[r2SCAN+rVV10] tungsten selenide (WSe3) (space group P21/m, no. 11): net moment = 0.00 μB/atom
[r2SCAN meta-GGA] barium yttrium magnesium carbide (BaY2Mg2C3) (space group P-1, no. 2): net moment = 0.00 μB/atom
[r2SCAN meta-GGA] gold ruthenium oxide (Au2RuO3) (space group P6/mmm, no. 191): net moment = 0.00 μB/atom
[r2SCAN meta-GGA] calcium manganese silicide (CaMnSi) (space group P4/nmm, no. 129): net moment = 0.00 μB/atom
[r2SCAN meta-GGA] intermetallic Fe7Al (space group Im-3m, no. 229): net moment = 2.24 μB/atom
[r2SCAN meta-GGA] aluminum sulfide (AlS) (space group P63/mmc, no. 194): net moment = 0.00 μB/atom
[r2SCAN meta-GGA] ScIrH6 (space group R-3m): net moment = 0.00 μB/atom
[r2SCAN+rVV10] Be(NO3)F (space group R32): net moment = 0.00 μB/atom
[r2SCAN+rVV10] iron scandium ruthenium telluride (FeSc2RuTe6) (space group Pm, no. 6): net moment = 0.00 μB/atom
[r2SCAN meta-GGA] intermetallic Y10NiAl3 (space group P63/mmc, no. 194) (remark: the magnetic order is undecided): net moment = 0.16 μB/atom
[r2SCAN meta-GGA] Be2(BO3)F (space group R32): net moment = 0.00 μB/atom
[r2SCAN+U] BaFe2TiO6 (space group Cm) (remark: the magnetic order is undecided): net moment = 0.20 μB/atom
[r2SCAN+rVV10] manganese zirconium sulfide (Mn2ZrS4) (space group P4122, no. 91): net moment = 0.00 μB/atom
[r2SCAN meta-GGA] indium boride (In6B) (space group P-1, no. 2): net moment = 0.00 μB/atom
[r2SCAN meta-GGA] yttrium molybdenum aluminum carbide (YMoAlC) (space group I4mm, no. 107): net moment = 0.00 μB/atom
[r2SCAN+rVV10] manganese zirconium sulfide (Mn3ZrS5) (space group P2/c, no. 13): net moment = 0.00 μB/atom
[r2SCAN+rVV10] Li3MnBiTe (space group R-3m): net moment = 0.00 μB/atom
[r2SCAN meta-GGA] lanthanum copper oxide (La3CuO5) (space group P21/m, no. 11): net moment = 0.00 μB/atom
[r2SCAN+rVV10] Na4WSe4S (space group P21/c, no. 14): net moment = 0.00 μB/atom
[r2SCAN meta-GGA] lanthanum molybdenum oxide (La2MoO6) (space group R-3, no. 148): net moment = 0.00 μB/atom
[r2SCAN+U] nickel indium oxide (NiInO3) (space group Pnma, no. 62): net moment = 0.20 μB/atom
[optB86b-vdW] TlAuSe (space group Pmma): net moment = 0.00 μB/atom
[r2SCAN meta-GGA] intermetallic FeCoAl3 (space group P3m1, no. 156): net moment = 0.00 μB/atom
[r2SCAN meta-GGA] BaZnSb2O5 (space group Pnma, no. 62): net moment = 0.00 μB/atom
[r2SCAN meta-GGA] calcium silicide (Ca2Si) (space group Pbcm, no. 57): net moment = 0.00 μB/atom
[r2SCAN meta-GGA] SrSO4 (space group I-42m): net moment = 0.00 μB/atom
[r2SCAN+rVV10] TlGaAs2 (space group I-42d): net moment = 0.00 μB/atom
[r2SCAN+rVV10] Na2MgAs2 (space group P4/mbm): net moment = 0.00 μB/atom
[r2SCAN+rVV10] GaSnSbSe5 (space group P63mc, no. 186): net moment = 0.00 μB/atom
[r2SCAN meta-GGA] copper zirconium oxide (Cu2Zr2O5) (space group P-1, no. 2): net moment = 0.01 μB/atom
[HSE06 hybrid DFT] Ti2Si2O7 (space group C2/m, no. 12): net moment = 0.00 μB/atom
[r2SCAN+rVV10] YNi4PSe4 (space group R3, no. 146) (remark: the magnetic order is undecided): net moment = 0.09 μB/atom